Computed values

rev-vdW-DF2 predicts that PF3 overlayer on IrAl(110) with both Al and Ir exposed (1.02 nm² cell) has a work function at a coverage of 1.0 per nm² of 5.26 eV, a mean Bader partial charge summed over each adsorbate, at 1.0 adsorbates per square nanometer of 0.03 e, a work function at a coverage of 2.0 per nm² of 5.29 eV, a mean Bader partial charge summed over each adsorbate, at 2.0 adsorbates per square nanometer of 0.04 e, a work function at a coverage of 2.9 per nm² of 5.23 eV and a mean Bader partial charge summed over each adsorbate, at 2.9 adsorbates per square nanometer of 0.04 e.

r2SCAN meta-GGA gives S on the Si site at the Σ11 (113)[1-10] symmetric tilt grain boundary in fluorite CoSi2 (most stable site, one solute atom per 0.94 nm²) a nearest Co neighbour distance from the S solute of 2.15 angstrom, a nearest Si neighbour distance from the S solute of 2.17 angstrom, a Bader partial charge of the S impurity atom of -1.05 e and a Voronoi atomic volume of segregated S of 13.4 Å³.

HSE06 hybrid DFT gives Li on C's site in C (Fd-3m) (in its lowest form at each charge) (remark: the spin is unsure) a CTL (0/-1) referenced to the valence band edge, cell volume changed hydrostatically by -1.5% of 2.348 eV, a CTL (0/-1) referenced to the valence band edge, cell volume changed hydrostatically by +1.5% of 2.366 eV, a charge transition level ε(0/-1) relative to the VBM at -2% biaxial strain in the (001) plane, most favorable defect orientation of 2.053 eV, a charge transition level ε(0/-1) relative to the VBM at +2% biaxial strain in the (001) plane, most favorable defect orientation of 2.055 eV, a defect level E(0/-1) − Ev in the most stable orientation, uniaxially stressed along [110] to -1% strain of 2.281 eV and a defect level E(0/-1) − Ev in the most stable orientation, uniaxially stressed along [110] to +1% strain of 2.244 eV.

r2SCAN with HSE06 band edges gives a Cr interstitial defect (Cr(i)) in low quartz (silicon dioxide) (remark: a lower state may be missing; less sure for a partly filled d or f shell; an unsure finite-size correction; the carriers may be the host's own; a charge may not be stable; the host's gap may be too narrow) a transition level ε(+3/+2) measured from the VBM of 0.67 eV and a transition level ε(+3/+2) measured down from the CBM of 7.12 eV.

rev-vdW-DF2 gives CH2N on the (0001) surface of ruthenium a minimum adsorbate–surface C–Ru distance of 2.21 angstrom, a minimum adsorbate–surface N–Ru distance of 2.01 angstrom, a C–H bond length in the adsorbate of 1.09 angstrom and a C–N bond length in the adsorbate of 1.37 angstrom.

HSE06//r2SCAN+rVV10 gives the reaction HCl(g) → Cl(surface) + 1/2 H2(g) on Ge(100) slab with Cl surface coverage of 1.6 atoms per square nanometre, built from the bare p(2×2) surface with buckled dimers (1.28 nm² cell) (remark: r2SCAN+rVV10 missed its lab check on metals) a mean energy change of the reaction on going from zero to this coverage of -1.12 eV.

transition-state theory on optB88-vdW//r2SCAN+rVV10 predicts that the reaction [C2H2N3]* + Mo(CO)6 → [C2H2N3]Mo(CO)5* + CO at a full inhibitor layer of 1,2,4-triazole (bound by triazole + OH* → C2H2N3* + H2O; 2.7 per nm²), less one molecule per cell, on a-Al2O3 (7.2 OH/nm²) (1.11 nm² cell, gas at 10 Pa) (remark: not checked against measurements; an unconfirmed saddle; one patch of a glass that a learned potential made; the separated products may be too high; the slab has a lower form; with estimated vibrations) has a log₁₀ of the net reaction rate per surface site (s⁻¹) at 150 °C, side reactions ignored of -8.3, a log₁₀ of the net reaction rate per surface site (s⁻¹) at 250 °C, side reactions ignored of -6.7 and a log₁₀ of the net reaction rate per surface site (s⁻¹) at 350 °C, side reactions ignored of -5.5.

LAK on r2SCAN geometries gives an O atom (bonded to 1 In and 2 Ga; 3.03 Å from the defect) at an O vacancy holding one H (charge +1; as H on metal; the missing O was bonded to 3 In and 1 Ga; nearest metals Ga at 2.1 Å, In at 2.2 Å, In at 2.3 Å, In at 2.6 Å and Zn at 3.6 Å) in a-In–Ga–Zn–O with cation ratio In:Ga:Zn = 3:2:1 (remark: such values missed their lab check; a learned potential made the glass) a ¹⁷O C_Q of 5.87 MHz.